Computed values

[ωB97M-V/SMD//B3LYP-D4] aqueous-phase reaction between H₂O and SiF₃(OHf(OH)₃) producing SiF₃(OH) and Hf(OH)₄, un-ionized molecules at 1 M in pure water, without explicit solvation (remark: checked against only a few measurements): Gibbs free energy change for the reaction at 25 °C = 28.6 kJ/mol, electronic reaction energy = 50.1 kJ/mol